Computed values

crystal; space group; case; theory; energy gap E_g of the band structure used, at the HSE06+SOC level [eV]
CuZnAuSiTe4; I-4; temperature: 600, bands: hse06, carriers: electrons, doping: 19; r2SCAN's bands fitted to HSE06's (with spin-orbit coupling); 1.10